PBEsol on HSE06 geometries run on monoclinic zirconium dioxide in P21/c, defect pair of a Ta atom occupying a Zr lattice site and H in an interstitial position, charge +1, spin 1/2, about C1 symmetry, nucleus: H with 1 O at 0.98 Å and 1 Ta at 2.36 Å, part of the defect, 2.36 Å from the atom with the most spin (remark: this charge is never the stable one) finished: A_iso(¹H) = 17.6 MHz, ¹H dipolar hyperfine coupling T (A∥ = a_iso + 2T) = 3.63 MHz, spin-up minus spin-down electron count in the atom's Voronoi cell = 0.020 electrons
PBEsol on HSE06 geometries run on alpha-Al2O3 in R-3c, Hf on Al's site next to interstitial H, charge -1, spin 1/2, about C1 symmetry, nucleus: H with 1 Al at 1.69 Å and 1 Hf at 1.76 Å, part of the defect, 1.76 Å from the atom with the most spin finished: A_iso(¹H) = -14.6 MHz, ¹H dipolar hyperfine coupling T (A∥ = a_iso + 2T) = 5.27 MHz, spin-up minus spin-down electron count in the atom's Voronoi cell = 0.058 electrons